| Formula | Symmetry | Theory | Mean polar LO phonon energy [meV] |
|---|---|---|---|
| SbBO<sub>4</sub> | I4<sub>1</sub>/amd | r²SCAN | 90 |